According to PBEsol, Al2Zn3Ge3N8 (Cmm2) (at 7.5 GPa) has a longest N bond length in the first coordination shell of 2.135 angstrom and a relative volume change of -3.922 %.
According to r2SCAN, V2Ti2CN (C2/m) (+0.5% biaxial strain in the (001) plane) has a longest N bond length in the first coordination shell of 2.074 angstrom and a lattice strain perpendicular to the (001) planes of -0.300 %.
According to LDA, W3Nb2C2N3 (Pm) (+1% biaxial strain in the (010) plane) has a longest N bond length in the first coordination shell of 2.219 angstrom and a lattice strain perpendicular to the (010) planes of -0.418 %.
At the PBEsol level, InSc2YN4 (P2/m) (+0.75% biaxial strain in the (001) plane) shows a longest N bond length in the first coordination shell of 2.403 angstrom and a lattice strain perpendicular to the (001) planes of -0.374 %.
According to PBE, Al2ScYN4 (Pmm2) (-1% biaxial strain in the (001) plane) has a longest N bond length in the first coordination shell of 2.355 angstrom and a lattice strain perpendicular to the (001) planes of 0.450 %.
At the PBEsol level, NbTiHf2N4 (Cmmm) (+0.5% biaxial strain in the (001) plane) shows a longest N bond length in the first coordination shell of 2.258 angstrom and a lattice strain perpendicular to the (001) planes of -0.341 %.
At the PBEsol level, Sb3N5 (Cmcm) (+2.4% uniaxial strain along [001]) shows a longest N bond length in the first coordination shell of 2.266 angstrom and an average transverse strain of -0.609 %.
At the PBEsol level, orthorhombic MgSiN2 (Pna21) (+2.4% uniaxial strain along [010]) shows a longest N bond length in the first coordination shell of 1.765 angstrom and an average transverse strain of -0.839 %.
At the PBEsol level, InGaAlN3 (Imm2) (+1.2% biaxial strain in the (001) plane) shows a longest N bond length in the first coordination shell of 2.140 angstrom and a lattice strain perpendicular to the (001) planes of -1.469 %.
At the PBEsol level, TiZrN2O (Cm) (at 10 GPa) shows a longest N bond length in the first coordination shell of 2.268 angstrom and a relative volume change of -3.835 %.
According to PBE, SnHfGeSi3N8 (Pm) (at 1.5 GPa) has a longest N bond length in the first coordination shell of 2.065 angstrom and a relative volume change of -1.111 %.
At the PBEsol level, Al2GaB2N5 (Cm) (+2% uniaxial strain along [001]) shows a longest N bond length in the first coordination shell of 1.924 angstrom and an average transverse strain of -0.574 %.
According to PBEsol, AlGaIn2N4 (Pc) (-0.8% biaxial strain in the (001) plane) has a longest N bond length in the first coordination shell of 2.151 angstrom and a lattice strain perpendicular to the (001) planes of 0.442 %.
According to PBEsol, Y4Sc3InN8 (P2/m) (+1% uniaxial strain along [001]) has a longest N bond length in the first coordination shell of 2.420 angstrom and an average transverse strain of -0.199 %.
According to PBE, ordered Ga0.5Al0.5N (Cm) (-2.4% biaxial strain in the (100) plane) has a longest N bond length in the first coordination shell of 1.962 angstrom and a lattice strain perpendicular to the (100) planes of 1.158 %.
According to r2SCAN, GaAl2N3 (C222) (+2% biaxial strain in the (100) plane) has a longest N bond length in the first coordination shell of 1.965 angstrom and a lattice strain perpendicular to the (100) planes of -2.247 %.
According to PBE, beta-TaNO (-2.4% uniaxial strain along [001]) has a longest N bond length in the first coordination shell of 2.157 angstrom and an average transverse strain of 0.570 %.
According to LDA, Ti3Hf2CN4 (C2/m) (+1% biaxial strain in the (100) plane) has a longest N bond length in the first coordination shell of 2.213 angstrom and a lattice strain perpendicular to the (100) planes of -0.485 %.
At the PBEsol level, HfSi2N4 (Cc) (at 4 GPa) shows a longest N bond length in the first coordination shell of 1.895 angstrom and a relative volume change of -1.963 %.
At the PBEsol level, ordered W0.5Mo0.5N (Imm2) (+0.5% uniaxial strain along [010]) shows a longest N bond length in the first coordination shell of 2.181 angstrom and an average transverse strain of -0.140 %.
According to PBEsol, HfZr3CN3 (Amm2) (-2.4% uniaxial strain along [001]) has a longest N bond length in the first coordination shell of 2.322 angstrom and an average transverse strain of 0.384 %.
According to PBE, Sn3GeSi2N8 (Pm) (-0.75% uniaxial strain along [010]) has a longest N bond length in the first coordination shell of 2.086 angstrom and an average transverse strain of 0.131 %.
At the PBEsol level, ordered Ta0.5Nb0.5N (Pmm2) (at 6 GPa) shows a longest N bond length in the first coordination shell of 2.220 angstrom and a relative volume change of -1.647 %.
According to PBEsol, Hf3Zr3Al2N2 (Amm2) (+3.6% biaxial strain in the (100) plane) has a longest N bond length in the first coordination shell of 2.314 angstrom and a lattice strain perpendicular to the (100) planes of -2.341 %.
At the PBEsol level, Ga3Sc2YN6 (C2) (+1% biaxial strain in the (010) plane) shows a longest N bond length in the first coordination shell of 2.363 angstrom and a lattice strain perpendicular to the (010) planes of -0.537 %.
According to PBEsol, Mo2NbTiN4 (Cm) (at 3 GPa) has a longest N bond length in the first coordination shell of 2.266 angstrom and a relative volume change of -0.930 %.
According to PBEsol, ordered Sc0.75In0.25N (Cmmm) (-1.2% biaxial strain in the (001) plane) has a longest N bond length in the first coordination shell of 2.301 angstrom and a lattice strain perpendicular to the (001) planes of 0.628 %.
At the PBEsol level, Sb4N3F3 (C2/m) (at 3 GPa) shows a longest N bond length in the first coordination shell of 2.986 angstrom and a relative volume change of -5.274 %.
According to PBEsol, Al3GaIn2N6 (Cm) (+0.75% biaxial strain in the (001) plane) has a longest N bond length in the first coordination shell of 2.164 angstrom and a lattice strain perpendicular to the (001) planes of -0.627 %.
At the PBE level, Nb7ZrN8 (C2/m) (+1% biaxial strain in the (010) plane) shows a longest N bond length in the first coordination shell of 2.383 angstrom and a lattice strain perpendicular to the (010) planes of -0.781 %.
According to PBEsol, GeSiN2O (Cm) (+1% uniaxial strain along [100]) has a longest N bond length in the first coordination shell of 1.848 angstrom.
According to PBE, AlIn6BN2P6 (Imm2) has a longest N bond length in the first coordination shell of 2.257 angstrom.